Calculated properties

Crystal, Case, Method, Remark, Result
amorphous InGaZnO4 (cooled at 270 K/ps), "Ga atom (with a share of the trapped electrons; neighbours O at 1.84, 1.96 and 1.99 Å; nearest metal Ga at 2.46 Å; 3.64 Å from the defect) at interstitial H (charge -1; as a hydroxyl; nearest metals Zn at 2.6 Å, In at 2.6 Å, In at 2.7 Å, Ga at 3.0 Å and In at 3.4 Å)", HSE06 on r2SCAN geometries, "such values missed their lab check; a learned potential made the glass; metals trap two of the electrons, and in HSE06 such forms are almost never as stable as charge +1", quadrupole coupling C_Q of ⁷¹Ga 23.2 MHz; field-gradient asymmetry η 0.21
amorphous In-Ga-Zn oxide (In:Ga:Zn = 1:3:2), "Ga atom (bonded to 4 O; 3.64 Å from the defect) at interstitial H (charge -1; as a hydroxyl; nearest metals Zn at 2.4 Å, In at 2.7 Å, Ga at 2.7 Å, Zn at 2.7 Å and In at 2.8 Å)", LAK on r2SCAN geometries, "such values missed their lab check; a learned potential made the glass; metals trap two of the electrons, and in HSE06 such forms are almost never as stable as charge +1; includes a lasting rearrangement of the glass", quadrupole coupling C_Q of ⁷¹Ga -14.0 MHz
Ga2O3 (amorphous), "Ga atom (bonded to 4 O; 3.52 Å from the defect) at an O vacancy holding one H (charge +1; as H on metal; the missing O was bonded to 3 Ga; nearest metals Ga at 1.7 Å, Ga at 1.9 Å, Ga at 2.5 Å, Ga at 3.1 Å and Ga at 3.5 Å)", DFT (r2SCAN), such values missed their lab check; a learned potential made the glass, quadrupole coupling C_Q of ⁷¹Ga 34.8 MHz; field-gradient asymmetry η 0.28
amorphous ternary oxide containing gallium and zinc in a mole ratio of 5 to 1, "Ga atom (bonded to 5 O; 3.28 Å from the defect) at an O vacancy (charge 0; the missing O was bonded to 2 Ga and 2 Zn; nearest metals Zn at 1.6 Å, Ga at 1.6 Å, Zn at 2.2 Å, Ga at 2.3 Å and Ga at 3.2 Å)", DFT (r2SCAN), such values missed their lab check; a learned potential made the glass, quadrupole coupling C_Q of ⁷¹Ga -21.7 MHz; field-gradient asymmetry η 0.45